DFT results

Crystal, Symmetry, Case, Functional, Remark, Result
TiCoPtGa, -, "slab model of the (100) surface, thickness ≈ 10 Å, In substituted for the outermost Ga", HSE, -, density of states within about 0.2 eV of the Fermi energy 0.473 states/eV per atom
AuNiBi2, P-3m1, "neutral missing Bi atom (v_Bi), 36 atoms/cell", r²SCAN, doubtful, density of states within about 0.4 eV of the Fermi energy 0.491 states/eV per atom
Ag2PbBr4, C2/m, "(110) surface, 12.7 Å film", vdW-DF2, -, electron affinity χ 4.36 eV
Ca2MgAsBi, Cmc2_1, -, HSE, -, density 4.477 g/cm3; ⟨dNN⟩ 2.838 angstrom; cell parameter a 4.452 angstrom; cell length b 16.64 angstrom; cell length c 7.776 angstrom; average distance d_avg from Bi to the 8 nearest atoms 3.213 angstrom
BaZnBiSb, I4/mmm, "(1 0 0)-oriented surface, film thickness 6.8 Å", HSE, -, density of states within about 0.2 eV of the Fermi energy 0.387 states/eV per atom
AlAsSe3, C2/m, "neutral Al-on-As antisite, 30-atom cell", r2SCAN+D3(BJ), -, mean outward NN displacement Δr around the defect 0.226 angstrom; maximum host-atom displacement 0.292 angstrom
HfNb2Si2, P4/mbm, -, PET-OMAD-S (machine-learned potential), -, V/N 16.2 Å3/atom
ordered Zr0.5Ti0.5TaSi4, Amm2, "neutral Zr antisite on the Ta site (Zr_Ta), 36-site supercell, all Δμ = 0 relative to the elemental phases", GGA-PBEsol, doubtful: it relaxed to a cell whose proportions differ from the given one's by over 8%, formation enthalpy -1.15 eV
ordered Ga0.75Al0.25As0.5Sb0.5, Cm, "(0 1 0)-oriented surface, film thickness 10.5 Å", SevenNet-l3i5 (machine-learned potential), -, surface energy 0.46 J/m2
CrCo5As, P4/mmm, "neutral missing Cr atom (v_Cr), 28-site supercell, all Δμ = 0 relative to the elemental phases", r²SCAN, doubtful, formation enthalpy 1.80 eV
ordered Cd0.5Hg0.5S, P-4m2, "(1 0 0)-oriented surface, film thickness 18.6 Å", HISS, -, ionization potential (IP) 6.61 eV
HfTi2V2N5, I4/mmm, -, MACE-MPA-0 (machine-learned potential), -, bulk modulus B0 253 GPa
TiPd2, I4/mmm, "(001) surface, 12.9 Å film", GGA-PBEsol, -, workfunction 4.75 eV
Mn2FeCoAl2, P4mm, -, GGA-PBEsol, -, Poisson's ratio (Hill) 0.247; vL (polycrystal) 7.146 km s⁻¹; vt (polycrystal) 4.140 km s⁻¹; θD from the mean sound velocity 608.7 K
Ni3Ga2Al, P-3m1, "Si substituting for Ga, 1 in 12", r2SCAN+SOC, -, density of states within about 0.4 eV of the Fermi energy 0.404 states/eV per atom
Nb2RuPd5, Pbam, "neutral missing Pd atom (v_Pd) (site 2 of 3), 32 atoms/cell", r2SCAN-L, -, density of states within about 0.4 eV of the Fermi energy 0.660 states/eV per atom
ordered Mg0.875Zn0.125Se0.125Te0.875, Pmm2, -, r2SCAN+D3(BJ)-ATM, -, electron effective mass 0.21 m₀
Cu2HfSe2Te, C2/m, "(1 1 0)-oriented surface, film thickness 11.5 Å", optB88-vdW, -, ionization potential (IP) 5.49 eV
ordered InTe0.5Se0.5, P-3m1, "two-dimensional structure, N = 2 layers", rev-vdW-DF2, -, calculated electronic band gap 0.72 eV
Rh3In4, R-3m, -, HSE, -, density of states within about 0.2 eV of the Fermi energy 0.399 states/eV per atom
ordered Mg0.5Zn0.5S, Pmn2_1, "Cd replacing Zn (Cd_Zn), 1 of 16 replaced", TM, doubtful: it includes the strain energy of another functional's geometry, ΔE_sub 0.34 eV
MgZrN2, -, "slab model of the (001) surface, film thickness ca. 11 Å, Miller–Bravais indices {11-20} in the hexagonal parent, Cd substitution at the outermost Mg positions", GGA-PBEsol, -, ⟨dNN⟩ 2.082 angstrom; distance between the outermost atomic planes 9.521 angstrom; nearest-neighbour distance from a substitution site to the rest of the slab 2.226 angstrom
Ti5AlPb2, I4/mcm, -, PET-MAD-S 1.6 (machine-learned potential), -, V/N 18.6 Å3/atom
Hf2Nb2Ti3C7, R-3m, "B replacing C (B_C) (next to 3 Hf and 3 Nb), B doping level: 4.76%", GGA-PBEsol, -, density of states within about 0.4 eV of the Fermi energy 0.228 states/eV per atom